Computed values

| crystal | space group | system | theory | result |
|---|---|---|---|---|
| hexagonal B1 Sn1 Ta2 | P6_3/mmc | 119Sn Mössbauer spectrum | DFT-r2SCAN | isomer shift against CaSnO3 or SnO2 (Sn) 1.86 mm/s; quadrupole splitting (Sn) 2.02 mm/s; field gradient Vzz (Sn) -24.3 ×10²¹ V/m²; field gradient's asymmetry (Sn) 0.00 |
| triclinic C10H18CuN4O14P4 | P-1 | - | r2SCAN+rVV10 | mean Bader basin volume (N) 12.3 Å³; mean Bader basin volume (H) 3.7 Å³; mean Bader basin volume (Cu) 11.8 Å³; mean Bader basin volume (C) 9.0 Å³; mean Bader basin volume (P) 3.5 Å³; mean Bader basin volume (O) 16.9 Å³ |